| Formula | Case | Method | min. Ru-Ru bond distance [angstrom] | Ru-Ru bond length (max) [angstrom] | d(Ru–Cl_ads) [angstrom] |
|---|---|---|---|---|---|
| Ru(0001), with a quarter layer of O in hcp hollows (2×2) | surface Ru atom (bonded to 9 Ru, and to Cl of the adsorbate; 1.2 Å below the adsorbate-free surface's top heavy atom; one of 2 alike) beside intact adsorbed NbCl5, coverage 0.99 per nm² | r²SCAN+rVV10 | 2.59 | 2.73 | 2.46 |